When Nb2MoNi [Fm-3m] is calculated with SOGGA11 (remark: without LO-TO splitting), the highest zone-center phonon is 197 cm⁻¹.

When Li2AgAuSb4 [P1] is calculated with PET-MAD-S 1.6 (machine-learned potential), the volume is 25.1 Å³ per atom.

We ran GGA-PBEsol on Hf1 O14 Y4 Zr3 [R-3m, no. 166] (-3% biaxial strain in the (0001) plane) and found that its volume is 12.4 Å³ per atom.

We ran DFT-LDA on wurtzite GeC [P63mc, no. 186] and found that its computed band gap is 2.31 eV.

When Al2 Ba1 O8 Sn2 [P-3, no. 147] is calculated with LAK, the formation energy is -2.61 eV per atom.

We ran r2SCAN+D3(BJ) on C1 O2 [P42/mnm, no. 136] (at 1 GPa) (remark: doubtful: two programs disagree under rVV10) and found that its hole mass (harmonic mean over directions) is 2.690 m_e.

When As1 O6 Sb1 Sr1 [P312, no. 149] (+1.5% shear strain between [1-100] and [0001]) is calculated with r²SCAN, the mean distance to the nearest neighbour is 1.939 Å, the shortest distance from Sb to its first shell of neighbours is 1.987 Å and the longest distance from Sb to its first shell of neighbours is 1.989 Å.

When Fe6CoMn2Ni3 [P4mm] is calculated with GGA-PBEsol (remark: doubtful), the formation energy is -0.01 eV per atom.